Within HISS, AgZnVO4(100) surface (I-4) (7.6 Å film) is found to have an ionization potential (IP) of 8.5 eV.
Pb2SnS2Te(10-10) surface (P-3m1) (11.1 Å film) was studied in DFT (PBEsol) (remark: doubtful: the cell's symmetry or starting geometry may have kept it from a lower structure), where its ionization potential (IP) equals 4.8 eV.
An atomically thin sheet of In8TeS2Se5 was studied in DFT (PBEsol) (remark: doubtful), where its ionization potential (IP) equals 5.8 eV.
Within WC, the (110) surface of SiSn (P4322) (8.5 Å film, hydrogen-capped) is found to have an ionization potential (IP) of 4.5 eV.
Within DFT-LDA, a sheet of ZrPt2S6 (C2/m) (2 layers) (remark: doubtful: the cells may differ in a second way, such as a distortion that only some of them made, so their differences needn't come from the stated change) is found to have an ionization potential (IP) of 6.2 eV.
An atomically thin sheet of vanadia (C2/m) (1 layer) was studied in mBEEF, where its ionization potential (IP) equals 9.4 eV.
YHOSe(100) surface (P21/m) (5.1 Å film) was studied in r2SCAN+D3(BJ)-ATM, where its ionization potential (IP) equals 5.6 eV.
Within r2SCAN+rVV10, YCoSn(100) surface (Pnma) (3.6 Å film) is found to have an ionization potential (IP) of 3.5 eV.